DFT results

| crystal | symmetry | case | functional | remark | result |
|---|---|---|---|---|---|
| monoclinic HfO2(001) between Ti3AlC(001) electrodes | - | Y on Hf's site (2.9 Å into the monoclinic HfO2(001) from the electrode's outer plane; nearest its centre are Y at 0.0 Å, O at 2.2 Å and O at 2.2 Å) in a stack | PBEsol on r2SCAN geometries | atoms' shifts narrowly missed their lab check; one small model of the interface; the stack's own moments are left out | defect-induced ΔE<sub>B</sub>(O 1s) (initial state, averaged over 2 atoms 2.2 Å from the defect center) -0.25 eV; defect-induced ΔE<sub>B</sub>(O 1s) (initial state, averaged over 2 atoms 2.3 Å from the defect center) -0.31 eV; initial-state shift in the 1s binding energy of one oxygen atom caused by the defect centered 2.4 Å away -0.25 eV; initial-state shift in the 1s binding energy of one oxygen atom caused by the defect centered 2.5 Å away -0.18 eV; initial-state shift in the 2p binding energy of one titanium atom caused by the defect centered 3.4 Å away -0.04 eV; defect-induced initial-state Hf 4f binding-energy shift for one atom 3.4 Å from the defect center (lower-valued of 2 site types at that distance) -0.16 eV |
| clean Ru(0001) | - | Si atom (bonded to 3 O and C) of intact adsorbed Si(nPr)(OMe)3, surface coverage 0.63 nm⁻² | PBEsol ΔSCF on r2SCAN+rVV10 geometries | its lab check passed, but had no case like this | Si 2p3/2 core-level binding energy (CLBE, Fermi-level reference, aligned to one measured peak) 102.28 eV |
| RuAl | Pm-3m | Ir diffusing by the vacancy mechanism, Ru-site substitutional–vacancy pair, vacancy also on the Ru site | r²SCAN | - | Bader charge of Ir in the lowest-energy configuration -2.82 e; magnetic moment of Ir in the lowest-energy state 0 Bohr magnetons; relaxation volume in the lowest-energy state -1.7 Å3; shortest Ir-Al distance in the lowest-energy state 2.59 Å; shortest Ir-Ru distance in the lowest-energy state 2.96 Å |
| aqueous-phase Si–N bond cleavage by H2O in the silicon nitride model cluster Si(OH)<sub>3</sub>-NHSiH<sub>3</sub> | - | associative route in pure H₂O, 2 explicit waters in addition to the reactants | B3LYP-D4/C-PCM | this method missed its lab check; ωB97M-V's Si-N barriers are far below those from measured etch rates | free energy difference at 25 °C between the two points that fix the ωB97M-V barrier (upper minus lower) 97.7 kJ mol⁻¹ |
| ferroelectric o-phase (Pca21) HfO<sub>2</sub> (001) layer between two grounded W (110) contacts | - | 8 cation planes thick, bcc W strained to fit the film, abrupt single-domain model, polarization counted from cubic fluorite, with 1/2 N added for each outermost cation at its top interface, polarized away from the top interface | PBEsol on r2SCAN+rVV10 geometries | the same calculation in HSE06 missed its lab check | electron Schottky barrier height with polarization pointing away from the interface 1.67 eV; electron Schottky barrier height with polarization pointing toward the interface 2.05 eV; Φ<sub>p</sub> (P pointing away from the interface) 2.74 eV; Schottky barrier for holes Φ<sub>Bp</sub> (P toward the contact) 2.36 eV |
| halite-structured ZnO with a cation-site Li occupancy of 8.33% and compensating oxygen vacancies making up 4.17% of the O sublattice | - | zero external stress, random alloy modelled by one Zn<sub>44</sub>Li<sub>4</sub>O<sub>46</sub> SQS | r2SCAN+rVV10 | this method missed its lab check | energy referenced to the wurtzite polymorph 88.4 meV per formula unit |
| the gas-phase ion-pair formation e⁻ + GeCl2(NMe2) → GeCl2⁻ + NMe2⁺ (rearranged) + e⁻ | - | - | ωB97M-V//ωB97X-D3(BJ) | not checked against measurements | E<sub>th</sub> (thermochemical, 0 K) 5.49 eV |
| monoclinic HfO2 | P21/c | N on O's site next to Sn on Hf's site, charge +2, at a 3-fold site of O, C1 symmetry, local vibrational mode: the only one, mainly a stretch of O-N | RPBE at r2SCAN's lattice | its lab check passed, but had no case like this | ω<sub>harm</sub> 956 cm^-1 |
| a free-standing (-111) film of 6 cation layers cut from monoclinic (P21/c) HfO2 | - | with 2 H2O taken up on each face, doped with 1 Al for Hf and 1 interstitial H per 44 Å² cell, dopants in the outermost cation layer | r2SCAN on r2SCAN+rVV10 geometries | the same calculation in r2SCAN+rVV10 missed its lab check | dopant segregation energy referenced to the central layers of the film (negative values favour segregation) -0.841 eV per Al |
| Ni3Al | Pm-3m | interstitial I, most stable site, I taken from I2 gas | r2SCAN+rVV10 on rescaled r2SCAN geometries | not checked against measurements; run without spin, though r2SCAN would give the crystal moments; the lowest interstitial has a host atom off its site, which may take a high barrier to reach; in the undisturbed crystal it would dissolve less, bind to vacancies much more strongly and perhaps move faster; the small cell strains the interstitial, raising its energy | solution energy E<sub>sol</sub> excluding zero-point energy 6.36 eV; ZPE-corrected solution energy (ZPE from r2SCAN) 6.38 eV |
| Sb_3 adsorbed on 4H-SiC(0001) precovered with 1 ML of H (one atop each topmost Si) | - | lowest-energy isomer identified, without surface reaction | r2SCAN+rVV10 | this method missed its lab check | E<sub>b</sub>/n relative to isolated gas-phase atoms (positive = bound) 1.86 eV |
| single Zr adatom on uncoated TaC(100) | - | - | transition-state theory on rev-vdW-DF2 with r2SCAN+rVV10's prefactor | the same calculation in r2SCAN+rVV10 missed its lab check on barriers | surface-diffusion hop rate per path, lowest-barrier direction, 25 °C 1.5e+10 s⁻¹; surface-diffusion hop rate per path, lowest-barrier direction, 100 °C 3.5e+10 s⁻¹ |
| the aqueous reaction SiF(SiH3)3 + NH2OH → SiF(ONH2)(SiH3)2 + SiH4 | - | undissociated molecules at 1 mol/L in pure water, no explicit solvent | ωB97M-V/C-PCM//B3LYP-D4 | checked against only a few measurements | G(products) − G(reactants) at 25 °C -94.2 kJ mol⁻¹ |
| NbP | I4<sub>1</sub>md | suspended (112)-oriented film, 0.66 nm in thickness,, [1-10] transport at 300 K, asymmetrically terminated film of 6 atomic planes, Nb-terminated top side decorated with ordered H adatoms at an areal density of 3.4 nm⁻² | RPBE on rescaled r2SCAN geometries | not checked against measurements | conductance per unit width in the ballistic limit (Fermi energy shifted by -0.2 eV) 1.58 G₀/nm; conductance per unit width in the ballistic limit (Fermi energy shifted by -0.1 eV) 1.90 G₀/nm; conductance per unit width in the ballistic limit (Fermi energy shifted by +0.1 eV) 3.74 G₀/nm; conductance per unit width in the ballistic limit (Fermi energy shifted by +0.2 eV) 3.68 G₀/nm |
| Al(N(CH3)2)(MeCp) adsorbed on Al-terminated D023-ZrAl3(110) | - | - | rev-vdW-DF2 | - | d_Al–N of the adsorbed species 1.97 Å; d_C–N of the adsorbed species 1.48 Å |
| reactant-side complex (gas-phase ligand exchange, WHCl<sub>4</sub> + AlH<sub>3</sub> → WH<sub>2</sub>Cl<sub>3</sub> + AlH<sub>2</sub>Cl) | - | in the doublet electronic state | ωB97X-D3(BJ) | - | excess of spin-up over spin-down electrons on the first reactant's atoms 0.99 |
| amorphous SiO<sub>2</sub> with 4.1 OH/nm² | - | band of the Si-O stretch of O bonded to Ru and Si (the lower in wavenumber of 2 such; one mode per cell) at the reacting site after the step O-H* + O-Ru(EtCp)* → (O)2Ru* + EtCpH (earlier: Ru(EtCp)(dmpd) binds at O-H and loses dmpd as Hdmpd; dmpd = 2,4-dimethylpentadienyl), cell covering 1.5 square nanometres | r2SCAN+rVV10 | such values missed their lab check in r2SCAN+rVV10; one small patch, and a learned potential made the glass; the product may have lower forms | harmonic vibrational wavenumber ν̃ 951 cm^-1; ν̃_harm with H replaced by ²H 951 cm^-1 |
| isolated Al adatom on monolayer WS<sub>2</sub> under 3% biaxial tensile strain | - | - | transition-state theory on HSE06//r2SCAN+rVV10 with r2SCAN+rVV10's prefactor | the same calculation in r2SCAN+rVV10 missed its lab check on barriers; the program warned about an electronic state; may depend on the cell and k-mesh | surface-diffusion hop rate per path, lowest-barrier direction, 25 °C 1.2e+08 s⁻¹; surface-diffusion hop rate per path, lowest-barrier direction, 100 °C 9.7e+08 s⁻¹; surface-diffusion hop rate per path, lowest-barrier direction, 250 °C 1.1e+10 s⁻¹; surface-diffusion hop rate per path, lowest-barrier direction, 400 °C 4.1e+10 s⁻¹ |
| polar orthorhombic (Pca21) ZrO<sub>2</sub> with Sc on 12.5% of the cation sites and compensating vacancies on 3.12% of the O sites | - | biaxially strained (0%) (001) film, one Zr<sub>28</sub>Sc<sub>4</sub>O<sub>62</sub> special quasi-random supercell, monodomain state, direction 1 the long axis and direction 3 the polar axis, with P measured from fluorite | GGA-PBEsol | not checked against measurements; functionals disagree widely | d<sub>33</sub>,eff of a clamped film along the film normal -0.99 pm/V |
| dissociation of adsorbed H<sub>2</sub> into 2 adsorbed H atoms on Ir(211) at an O precoverage of 9.1 nm⁻² | - | 1.09 nm² of surface per periodic cell | RPBE//rev-vdW-DF2 | a pose with a barely broken bond is lower; an adsorbed state may be short-lived; the layer has a lower arrangement that the search missed; the search may have missed a lower arrangement of the layer; the saddle is mainly another motion than the bond's breaking | reaction barrier measured from the adsorbed reactant 0.37 eV |
| interstitial fluorine near the Si<sub>4</sub>O<sub>5</sub>N<sub>2</sub>/Si(001) heterointerface | - | 0.6 Å into amorphous Si<sub>4</sub>O<sub>5</sub>N<sub>2</sub> from interface 2, bonded to 1 Si at charge +1 and to 1 Si at charge -1, E<sub>F</sub> at the Si VBM, F<sub>2</sub> molecule reference | r²SCAN | one site in one model; includes a wider rearrangement of the stack; the defect moves or rebonds away from this site; not checked against measurements | defect formation energy E<sub>f</sub> for q = -1 -2.77 eV |
| gallium zinc oxide (amorphous, 1 Ga per 5 Zn) | - | Zn atom (bonded to 4 O at 1.94 to 2.06 Å) (the higher in coupling of 2 such), pristine, quenched model 3 | r²SCAN | such values missed their lab check; a learned potential made the glass | C_Q (e²qQ/h) of ⁶⁷Zn 19.9 MHz; electric field gradient asymmetry parameter 0.37 |
| 5-atom niobium cluster on the (100) surface of copper | - | lowest-energy isomer identified, without surface reaction | GGA-PBEsol | the same calculation in r2SCAN+rVV10 missed its lab check; the program warned about an electronic state | E<sub>b</sub>/n relative to isolated gas-phase atoms (positive = bound) 6.29 eV |
| w-GaN:Gd with Gd at 33.3% of cation sites | - | (0001)-oriented film at +2% biaxial strain, single Ga<sub>32</sub>Gd<sub>16</sub>N<sub>48</sub> special quasirandom structure, lowest unconstrained polarization-switching path found for 48 formula units | HSE06 on r2SCAN+rVV10 geometries | 4f levels left out | computed band gap E<sub>g</sub> (at the transition state) 2.5 eV |